Simulation summary

Compound; Functional; Remark; Result
Al(CH3CH(CH2)CH3)3 adsorbed on Al/Cu-terminated θ-CuAl2(101); rev-vdW-DF2; some starts fell apart, so it may be short-lived; "ΔZPE of adsorption -0.03 eV; net Bader charge of the adsorbate -0.22 e; Δφ on adsorption at 1.88 nm² per adsorbate -0.05 eV; largest harmonic frequency of the adsorbed species 3018 cm^-1"
Si2Cl6/ScSi(010) (Sc/Si-terminated, axis convention c < a < b); rev-vdW-DF2; some starts fell apart, so it may be short-lived; "ΔZPE of adsorption -0.03 eV; net Bader charge of the adsorbate -1.58 e; Δφ on adsorption at 1.16 nm² per adsorbate 1.37 eV; largest harmonic frequency of the adsorbed species 533 cm^-1"